Computed values

amorphous InGaZnO4 (cooled at 270 K/ps), Ga atom (bonded to 4 O; 3.91 Å from the defect) at an O vacancy holding two H (charge +2; as one H on metal and a hydroxyl; the missing O was bonded to 2 Ga and 1 Zn; nearest metals Ga at 1.8 Å, Zn at 1.9 Å, Ga at 2.4 Å, In at 2.8 Å and Zn at 3.6 Å) | r²SCAN (remark: such values missed their lab check; a learned potential made the glass; includes a lasting rearrangement of the glass; the sign means little, as η is near 1) | C_Q(⁷¹Ga): -6.5 MHz | asymmetry η_Q of the quadrupole coupling tensor: 0.96